When Yb2(C5H5)4(NH2)2 sublimation (molecular crystal, space group I222) is calculated with rev-vdW-DF2 (remark: this method missed its lab check on differences between like compounds; probably too high, as the crystal has no thermal expansion or disorder), the molar sublimation entropy Δ_subS_m(298 K, 1 bar) is 219 J/(mol K).
We ran HISS + one-dimensional multiphonon theory with HSE06 coupling on a C–Ge defect pair (C_Si–Ge_Si) in alpha-quartz silica [P3_221, #154] (net spin 1 μB at charge +1 and 0 μB at charge 0) (remark: one vibration describes it poorly; the carrier changes its orbital on the way; from an extrapolated curve; such values missed their lab check badly, and real capture can be far faster) and found that its direct NMP hole capture cross section, 300 K, charge state 0 is 3.4e-20 cm².